Calculated properties

ZrMn6GaSn5 [P-6m2] was studied in r2SCAN meta-GGA, where its cell volume per atom equals 18.1 Å³/atom.

Within r²SCAN+rVV10, PbIn2PaCl8 [P2/m] is found to have a cell volume per atom of 31.6 Å³/atom.

Within r2SCAN meta-GGA, orthorhombic Sn7Cu2La3 [Cmmm] is found to have a cell volume per atom of 25.6 Å³/atom.

Within r2SCAN meta-GGA, tetragonal Au2PtSc3 [P4/mmm] is found to have a cell volume per atom of 18.8 Å³/atom.

hexagonal AlGa4Mg [P6/mmm] was studied in r2SCAN meta-GGA, where its cell volume per atom equals 17.6 Å³/atom.

tetragonal NaK2H2Cl [P4/mmm] was studied in r2SCAN meta-GGA, where its cell volume per atom equals 21.2 Å³/atom.

Within r2SCAN meta-GGA, orthorhombic AuY3 [Pnma] is found to have a cell volume per atom of 29.1 Å³/atom.

orthorhombic ZnTi2Hf3 [Cmmm] was studied in r2SCAN meta-GGA, where its cell volume per atom equals 19.2 Å³/atom.

Within r²SCAN+rVV10, KZnPuSe3 [Cmcm] is found to have a cell volume per atom of 27.8 Å³/atom.

monoclinic Fe2TlBr8 [C2/m] was studied in r²SCAN+U+rVV10, where its cell volume per atom equals 32.5 Å³/atom.

Within r2SCAN meta-GGA, Au4In2SnBi [Fmmm] is found to have a cell volume per atom of 23.6 Å³/atom.

Nb2PdIn [Pmma] was studied in r2SCAN meta-GGA, where its cell volume per atom equals 17.8 Å³/atom.

Within r²SCAN+rVV10, orthorhombic SrRb2Br4 [Pbam] is found to have a cell volume per atom of 38.4 Å³/atom.

cubic SnCuPdTi [F-43m] was studied in r2SCAN meta-GGA, where its cell volume per atom equals 15.8 Å³/atom.

Within r2SCAN meta-GGA, orthorhombic Al4PdIrSc2 [Amm2] is found to have a cell volume per atom of 17.2 Å³/atom.

monoclinic Ir2GeSi [P2_1/m] was studied in r2SCAN meta-GGA, where its cell volume per atom equals 14.9 Å³/atom.

monoclinic IrLa8Ge2 [C2/m] was studied in r2SCAN meta-GGA, where its cell volume per atom equals 32.9 Å³/atom.

Within r²SCAN+rVV10, orthorhombic NpAuRbSe3 [Cmcm] is found to have a cell volume per atom of 27.8 Å³/atom.

Within r2SCAN meta-GGA, monoclinic In7Pd4Ca3 [C2/m] is found to have a cell volume per atom of 22.5 Å³/atom.

tetragonal NpInTlCl6 [P4_2nm] was studied in r²SCAN+rVV10, where its cell volume per atom equals 35.1 Å³/atom.

Within r²SCAN+rVV10, cubic Sn2Ca6NSe [Fm-3m] is found to have a cell volume per atom of 27.0 Å³/atom.

Within r2SCAN meta-GGA, tetragonal Pb2CsIF4 [P4/mmm] is found to have a cell volume per atom of 24.0 Å³/atom.

orthorhombic Al3CuYGd2Si2 [Amm2] was studied in r2SCAN meta-GGA, where its cell volume per atom equals 19.4 Å³/atom.

Within r2SCAN meta-GGA, cubic AgCo6La12 [Im-3] is found to have a cell volume per atom of 27.6 Å³/atom.